Computed values

## reaction Ru(tmm)(CO)3* → Ru(CO)3* + tmm* on Ru(0001) precovered with 7.5 CO per nm², 1.59 nm² cell, tmm: trimethylenemethane
optB88-vdW//rev-vdW-DF2 results
remark: the same calculation in rev-vdW-DF2 missed its lab check on clean surfaces' barriers; a lower path may have been missed; only an estimate, as no saddle converged
forward barrier E_a,fwd, referenced to the adsorbed reactant: 1.08 eV
transition-state level on the energy profile, with the gas-phase reactant as zero: -1.25 eV

## scission of surface-bound CCHCHCCHC into surface-bound CCHCHC and CHC on the Al/Ru termination of RuAl(110)
RPBE//rev-vdW-DF2 results
forward barrier E_a,fwd, referenced to the adsorbed reactant: 1.07 eV

## MoO2I2* → MoO2I* + I* on Mo(321) precovered with 10.8 H/nm², surface cell area 1.11 nm²
rev-vdW-DF2 results
remark: this method missed its lab check on clean surfaces' barriers; the layer rearranges into a higher form than its reference, and a lower one may exist; it may split as it lands
forward barrier E_a,fwd, referenced to the adsorbed reactant: 0.15 eV

## reaction Ir(hfac)(CO)2* → Ir(CO)2* + hfac* on Ir(111) precovered with 6.2 CH3 per nm², 1.61 nm² cell, hfac: hexafluoroacetylacetonate
optB88-vdW//rev-vdW-DF2 results
remark: the same calculation in rev-vdW-DF2 missed its lab check on clean surfaces' barriers; the barrier may be too high, as the path starts above the reactants' lowest state
forward barrier E_a,fwd, referenced to the adsorbed reactant: 2.19 eV
transition-state level on the energy profile, with the gas-phase reactant as zero: 0.39 eV

## reaction NiH(tmeda)Cl* → Ni(tmeda)Cl* + H* on Al-terminated Ni2Al3(10-11), tmeda: tetramethylethylenediamine
r2SCAN+rVV10//rev-vdW-DF2 results
remark: the same calculation in rev-vdW-DF2 missed its lab check
forward barrier E_a,fwd, referenced to the adsorbed reactant: 0.61 eV

## the reaction CH3F* → CH3* + F* on Al-terminated NiAl(100)
RPBE//rev-vdW-DF2 results
remark: a structure isn't fully relaxed; the program warned about an electronic state
forward barrier E_a,fwd, referenced to the adsorbed reactant: 0.26 eV
transition-state level on the energy profile, with the gas-phase reactant as zero: 0.26 eV

## reaction Ni(cyclo[C(CHCH3)CHCHCHCH])* → Ni* + cyclo[C(CHCH3)CHCHCHCH]* on Ni/Si-terminated NiSi(010) (axes b < a < c)
RPBE//rev-vdW-DF2 results
remark: a bond is so stretched that an adsorbate may be little more than its pieces; the barrier may be far too high, as the path may not begin at the reactant's lowest pose; the path may not begin at the reactant's pose
forward barrier E_a,fwd, referenced to the adsorbed reactant: 0.84 eV

## reaction HfCp2Cl2* → Hf(cyclo[CCHCHCHCH])CpCl2* + H* on Hf/N-terminated HfN(100)
optB88-vdW//rev-vdW-DF2 results
remark: the same calculation in rev-vdW-DF2 missed its lab check; the barrier may be too low, as DFT didn't follow the whole path
forward barrier E_a,fwd, referenced to the adsorbed reactant: 0.33 eV
transition-state level on the energy profile, with the gas-phase reactant as zero: -1.67 eV

## SiH3Cl* dissociation to SiH2Cl* + H* on the (110) face of Si-terminated Mo3Si carrying 3.0 CO per nm², surface cell area 1.35 nm²
r2SCAN+rVV10//rev-vdW-DF2 results
remark: the same calculation in rev-vdW-DF2 missed its lab check on clean surfaces' barriers
forward barrier E_a,fwd, referenced to the adsorbed reactant: 0.22 eV
E_a of the reverse step, with the products adsorbed apart as the reference: 0.00 eV
transition-state level on the energy profile, with the gas-phase reactant as zero: -1.42 eV
ΔE_TS relative to the clean surface (gas-phase reference for both): 0.06 eV

## reaction AlH2(Cp)* → AlH(Cp)* + H* on Al-terminated D023-ZrAl3(110)
RPBE//rev-vdW-DF2 results
forward barrier E_a,fwd, referenced to the adsorbed reactant: 0.34 eV
transition-state level on the energy profile, with the gas-phase reactant as zero: -1.21 eV

## bond scission of adsorbed CH2 that gives CH* and H* on rhodium (100)
optB88-vdW//rev-vdW-DF2 results
remark: the same calculation in rev-vdW-DF2 missed its lab check
forward barrier E_a,fwd, referenced to the adsorbed reactant: 0.05 eV

## reaction TiBr4* → TiBr3* + Br* on Al-terminated γ-TiAl(110) precovered with 8.8 CH3 per nm², surface cell area 1.37 nm²
RPBE//rev-vdW-DF2 results
remark: the surface itself rearranges; the layer rearranges into a lower form than its reference; counts from the reactant's rearranged layer; the top may be too high, as its layer is in a higher form than the reactant's; the search may have missed a lower arrangement of the layer; may include a further rebuilding of the surface; the layer is metastable; only an estimate, as no saddle converged; the reactant is unbound in this method, so this means little
forward barrier E_a,fwd, referenced to the adsorbed reactant: 1.19 eV

## reaction H2* → 2 H* on Si-terminated PtSi(011) (axes b < a < c) precovered with 6.3 Cl per nm², surface cell area 1.58 nm²
rev-vdW-DF2 results
remark: this method missed its lab check on clean surfaces' barriers; the surface itself rearranges
forward barrier E_a,fwd, referenced to the adsorbed reactant: 0.62 eV
E_a of the reverse step, with the products adsorbed apart as the reference: 0.65 eV
transition-state level on the energy profile, with the gas-phase reactant as zero: 0.57 eV
ΔE_TS relative to the clean surface (gas-phase reference for both): 0.20 eV

## reaction Cu(P(CH3)3)(Cp)* → Cu(Cp)* + P(CH3)3* on Al/Cu-terminated θ-CuAl2(101)
optB88-vdW//rev-vdW-DF2 results
remark: the same calculation in rev-vdW-DF2 missed its lab check; a bond is so stretched that an adsorbate may be little more than its pieces
forward barrier E_a,fwd, referenced to the adsorbed reactant: 0.57 eV

## the reaction Hf(CH3O)(MeCp)2(CH3)* → Hf(CH3O)(MeCp)2* + CH3* on Si-terminated HfSi(210) (axes b < c < a)
rev-vdW-DF2 results
remark: this method missed its lab check
forward barrier E_a,fwd, referenced to the adsorbed reactant: 0.63 eV
transition-state level on the energy profile, with the gas-phase reactant as zero: -1.27 eV

## Si2Cl6* → 2 SiCl3* reaction on the silicon-terminated (111) surface of the C54 polymorph of TiSi2 carrying 1.7 C6H6 nm⁻², surface cell area 1.82 nm²
rev-vdW-DF2 results
remark: this method missed its lab check on clean surfaces' barriers; only an estimate, as no saddle converged
forward barrier E_a,fwd, referenced to the adsorbed reactant: 0.53 eV
transition-state level on the energy profile, with the gas-phase reactant as zero: -0.19 eV

## I transfer from adsorbed SiI2N(C(CH3)(NCH(CH3)2))(CH(CH3)2) to the Co/Si-terminated CoSi2(110) surface (forming SiIN(C(CH3)(NCH(CH3)2))(CH(CH3)2)* and I*)
rev-vdW-DF2 results
remark: this method missed its lab check; the saddle has no imaginary mode on a rigid slab
forward barrier E_a,fwd, referenced to the adsorbed reactant: 0.19 eV

## SiH4* dissociation to SiH3* + H* on the (10-12) face of Si-terminated NbSi2 carrying 7.8 CH3 per nm², surface cell area 1.53 nm²
optB88-vdW//rev-vdW-DF2 results
remark: the same calculation in rev-vdW-DF2 missed its lab check on clean surfaces' barriers; the surface itself rearranges; the layer rearranges into a higher form than its reference, and a lower one may exist; may include a further rebuilding of the surface
forward barrier E_a,fwd, referenced to the adsorbed reactant: 0.02 eV
E_a of the reverse step, with the products adsorbed apart as the reference: 0.70 eV
ΔE_TS relative to the clean surface (gas-phase reference for both): 0.60 eV

## reaction MoH2(cyclo[CCHCHCHCH])(Cp)* → MoH2(Cp)* + cyclo[CCHCHCHCH]* on Si-terminated Mo5Si3(110)
r2SCAN+rVV10//rev-vdW-DF2 results
remark: the same calculation in rev-vdW-DF2 missed its lab check
forward barrier E_a,fwd, referenced to the adsorbed reactant: 0.40 eV

## bond scission step AlI3* → AlI2* + I* on the Al/Sc-terminated (111) facet of Al3Sc decorated with Al adatoms at 16.4 nm⁻², surface cell area 1.16 nm²
optB88-vdW//rev-vdW-DF2 results
remark: the same calculation in rev-vdW-DF2 missed its lab check on clean surfaces' barriers; the surface itself rearranges; the layer rearranges into a lower form than its reference; an adsorbed state may be short-lived; counts from the reactant's rearranged layer; the top lies below the separated reactants or products
forward barrier E_a,fwd, referenced to the adsorbed reactant: -0.02 eV

## SiHCl3* → SiCl3* + H* on Co/Si-terminated CoSi(100) with 2.6 acac per nm², 1.56 nm² cell, acac: acetylacetonate
rev-vdW-DF2 results
remark: this method missed its lab check on clean surfaces' barriers; a lower path may have been missed; DFT didn't follow the whole path
forward barrier E_a,fwd, referenced to the adsorbed reactant: 0.97 eV
transition-state level on the energy profile, with the gas-phase reactant as zero: 0.44 eV

## surface reaction SiH2Cl2_ad → SiHCl2_ad + H_ad on Si-terminated TaSi2(10-12) in the presence of 17.7 coadsorbed Ta per nm², surface cell area 1.53 nm²
RPBE//rev-vdW-DF2 results
remark: the surface itself rearranges; an adsorbed state may be short-lived; it may split as it lands; the layer has a lower arrangement that the search missed; the barrier may be far too high, as the path may not begin at the reactant's lowest pose; the saddle is mainly another motion than the bond's breaking; further bonds break past the saddle
forward barrier E_a,fwd, referenced to the adsorbed reactant: 2.85 eV

## cyclopentadiene dehydrogenation (CpH* → (Cp)* + H*) on Cu(111)
RPBE//rev-vdW-DF2 results
remark: the reactant is unbound in this method, so this means little
forward barrier E_a,fwd, referenced to the adsorbed reactant: 0.76 eV

## SiH2Cl2* ⟶ SiHCl2* + H* on a 10.2 nm⁻² F-precovered, Si-terminated IrSi(011) surface (b < a < c), surface cell area 1.57 nm²
RPBE//rev-vdW-DF2 results
remark: the surface itself rearranges; the layer rearranges into a lower form than its reference; an adsorbed state may be short-lived; it may split as it lands; the layer has a lower arrangement that the search missed; counts from the reactant's rearranged layer; the search may have missed a lower arrangement of the layer; may include a further rebuilding of the surface; the reactant is unbound in this method, so this means little
forward barrier E_a,fwd, referenced to the adsorbed reactant: 0.63 eV